With r²SCAN+D3(BJ)-ATM, we obtain for ordered CuGa$_2$PSe$_{0.5}$S$_{1.5}$ (C2) a volume per atom of 19.5 Å³/atom.